interstitial O near the interface of amorphous SiO2 on amorphous InGaZnO4 (1.2 Å into the amorphous InGaZnO4 from interface 1, bonded to 1 In + 1 O at charge +2, bonded to 2 Ga + 1 In at charge -2) was studied in HSE06 hybrid DFT (remark: one site in one model; the glass itself may hold the carrier; the defect moves or rebonds away from this site; not converged with the cell's size; this method missed its lab check), where its transition level above valence band of amorphous InGaZnO4 (0/-2) equals 1.97 eV, its transition level below conduction band of amorphous InGaZnO4 (0/-2) equals 0.65 eV, its transition level above valence band of amorphous SiO2 (0/-2) equals 2.35 eV and its transition level below conduction band of amorphous SiO2 (0/-2) equals 5.13 eV.